Calculated properties

When LiTcIr2 (P-6m2) is calculated with DFT (r2SCAN), the mass density is 14.66 g/cm^3, the cohesive energy of the solid is 5.73 eV/atom and the DOS at the Fermi level is 0.69 per eV per atom.

When orthorhombic CrO2Cl2 (#42) is calculated with DFT-PBE, the mass density is 1.56 g/cm^3, the decomposition energy (negative if stable) is -61 meV/atom and the cohesive energy of the solid is 3.93 eV/atom.

We ran DFT (r2SCAN) on LuOsBe (P63/mmc) and found that its mass density is 12.64 g/cm^3, its decomposition energy (negative if stable) is 195 meV/atom, its cohesive energy of the solid is 5.56 eV/atom and its DOS at the Fermi level is 0.54 per eV per atom.

When monoclinic KCuFeF6 (#14) is calculated with DFT (r2SCAN), the mass density is 3.64 g/cm^3, the decomposition energy (negative if stable) is 8 meV/atom and the cohesive energy of the solid is 4.12 eV/atom.

We ran DFT (r2SCAN) on hexagonal Zr3Ti2Rh3 (#193) and found that its mass density is 7.92 g/cm^3, its decomposition energy (negative if stable) is 31 meV/atom, its cohesive energy of the solid is 6.03 eV/atom and its DOS at the Fermi level is 0.90 per eV per atom.

When M'-type TmTaO4 is calculated with hybrid DFT (HSE06), the mass density is 9.61 g/cm^3 and the decomposition energy (negative if stable) is -61 meV/atom.

When tetragonal Si3O4F4 (#122) is calculated with DFT (r2SCAN), the mass density is 0.70 g/cm^3, the decomposition energy (negative if stable) is 29 meV/atom and the cohesive energy of the solid is 5.79 eV/atom.

We ran DFT-PBE on HfCo3B2 (Cmmm) (no spin) and found that its mass density is 10.22 g/cm^3, its cohesive energy of the solid is 6.25 eV/atom and its DOS at the Fermi level is 0.45 per eV per atom.